Calculated properties

Q: What does optB88-vdW give for Ru4Ca2Sr2Si3Ge in I4mm (remark: doubtful: it includes the strain energy of another functional's geometry)?
A: The mixing enthalpy with respect to P4mm SrCaRu2Ge2 and P4mm SrCaRu2Si2 is -3.174 meV per atom.